Q: What does HSE give for an indium antisite on the phosphorus site in ZB indium phosphide (charge +2, spin 1, about C3v symmetry, nucleus: In with 4 P at 2.55 to 2.59 Å, 6.3 Å from the atom with the most spin, mean of 3 alike) (remark: the ground state is unsure; the isotropic part lacks core polarization)?
A: The A_iso(¹¹⁵In) is 19.0 MHz and the ¹¹⁵In dipolar hyperfine coupling T (A∥ = A_iso + 2T) is 3.05 MHz.

Task: estimate the r²SCAN on HSE06 geometries result for the oxygen–gallium complex (Oᵢ–Ga_In) in bixbyite indium(III) oxide (space group Ia3̄, cubic) (charge +1, spin 1/2, on the In site with 6 O at a mean 2.19 Å, about C1 symmetry, nucleus: In with 6 O at 2.09 to 2.23 Å, 3.17 Å from the atom with the most spin) (remark: the isotropic part lacks core polarization).
Answer: A_iso(¹¹⁵In) -27.6 MHz and ¹¹⁵In dipolar hyperfine coupling T (A∥ = A_iso + 2T) 0.59 MHz